formula & symmetry & system & functional & remark & result \\
\hline
Al3 Pd1 Ta2 & P6$_3$/mmc, No. 194 & - & hybrid DFT (HSE06) & - & calculated band gap 0.00 eV \\
V2SnO6 & P-31m & (11-20) surface, 9.7 Å film & hybrid DFT (HSE06) & - & ionization potential 6.85 eV \\
Rh2 Sn2 Sr1 & P4/nmm, No. 129 & - & DFT (PBEsol) & - & density of states within about 0.4 eV of the Fermi level 0.572 states/eV per atom \\
Ta4C5 & I4/m & - & DFT (LDA) & - & density of states within about 0.4 eV of the Fermi level 0.363 states/eV per atom \\
Ba5 Sb4 & P2$_1$/c, No. 14 & substitutional K on the Ba site (K$_{\mathrm{Ba}}$) (site 1 of 3), 1 out of 20 & hybrid DFT (HSE06) & - & calculated widest gap near the Fermi level 0.663 eV; calculated gap between filled and empty levels 0.000 eV \\
Z-phase NbCrN & - & neutral N self-interstitial (N$_{\mathrm{i}}$), 24 atoms/cell & hybrid DFT (HSE06) & - & density of states within about 0.4 eV of the Fermi level 0.280 states/eV per atom \\
Al3 Ca2 Mg1 Pt4 & P-4m2, No. 115 & neutral Pt monovacancy (V$_{\mathrm{Pt}}$) (site 3 of 3), pure-element reservoirs, 40-atom supercell & BEEF-vdW & doubtful: it includes the strain energy of another functional's geometry & formation energy 2.78 eV \\
Mo2 Nb1 S1 Se5 & Cm, No. 8 & - & rVV10 & - & volume 21.3 Å³/atom \\
C40 NbSi2 & P6222 & (0001) surface, 11.0 Å film & DFT (r2SCAN) & - & density of states within about 0.2 eV of the Fermi level 0.714 states/eV per atom \\
Cu1 Ge2 La1 Ni1 & P4/nmm, No. 129 & - & DFT (PBEsol) & - & formation energy -0.69 eV/atom \\
Rh2Cu2Zn3 & R-3m & - & r²SCAN+SOC & - & density of states within about 0.2 eV of the Fermi level 0.417 states/eV per atom \\
As1 Ga4 In2 Sb5 & P3m1, No. 156 & substitutional Sn on the Sb site (Sn$_{\mathrm{Sb}}$) (site 3 of 5), 1 out of 15 & hybrid DFT (HSE06) & - & calculated gap between filled and empty levels 0.000 eV \\
ilmenite-type ZnGeO$_3$ & R-3, No. 148 & substitutional Nb on the Ge site (Nb$_{\mathrm{Ge}}$), 1 out of 8 & DFT (LDA) & doubtful: the moment doesn't fit the electron count, so bands are partly filled on this k-mesh & calculated widest gap near the Fermi level 2.510 eV; calculated gap between filled and empty levels 0.000 eV \\
Ag7 Cu2 & P-3m1, No. 164 & substitutional Pb on the Ag site (Pb$_{\mathrm{Ag}}$) (site 2 of 4), 1 out of 28 & DFT (PBEsol) & doubtful & substitution energy 0.58 eV \\
Ag8 Au1 In3 & P3m1, No. 156 & substitutional Li on the Ag site (Li$_{\mathrm{Ag}}$) (site 7 of 8), 1 out of 32 & DFT (PBEsol) & - & substitution energy -0.59 eV \\
La5TaNbO12 & C2 & - & MACE-MPA-0 (machine-learned potential) & - & transverse speed of sound in a polycrystal 2.739 km/s; elastic Debye temperature 364.8 K \\
Ga1 Mn2 Zn1 & Fm-3m, No. 225 & - & PBEsol+DMFT & - & largest lasting moment of a d shell in the paramagnet 3.113 μB; largest instantaneous moment of a d shell 3.346 μB \\
Cu2 Ga1 Ni3 & P-3m1, No. 164 & substitutional Ag on the Cu site (Ag$_{\mathrm{Cu}}$), 1 out of 12 & DFT (PBEsol) & - & density of states within about 0.4 eV of the Fermi level 0.520 states/eV per atom \\
Hf1 Ni4 Zr1 & F-43m, No. 216 & neutral Hf on the Ni site (Hf$_{\mathrm{Ni}}$), 24 atoms/cell & hybrid DFT (HSE06) & - & density of states within about 0.4 eV of the Fermi level 0.534 states/eV per atom \\
C3 W2 Zr2 & R-3m, No. 166 & substitutional Mo on the W site (Mo$_{\mathrm{W}}$), 1 out of 8 & PET-OMat-S (machine-learned potential) & - & substitution energy -0.16 eV \\
Cr1 Ir3 & Pm-3m, No. 221 & substitutional Ni on the Ir site (Ni$_{\mathrm{Ir}}$), 16.7% Ni doping & DFT (PBEsol) & - & lattice constant a 3.742 Å; mean distance from the doped site to its 12 nearest neighbours 2.646 Å; change in volume per atom -2.721 % \\
Hf1 S8 V2 Zr1 & C2/m, No. 12 & two-dimensional structure, 1-layer slab & rVV10 & - & work function 6.06 eV \\
Cl2 Cu2 O5 Te2 & P-4, No. 81 & substitutional Br on the Cl site (Br$_{\mathrm{Cl}}$), 1 out of 8 & r²SCAN+D4 & not the ground state & net spin moment of the cell 8 μB; largest spin moment on one atom 0.659 μB \\
Co1 Fe2 Mn1 Pt2 (110) surface & P4mm, No. 99 & film 5.6 angstroms in thickness & DFT (PBEsol) & - & magnetic moment 1.88 μB/atom \\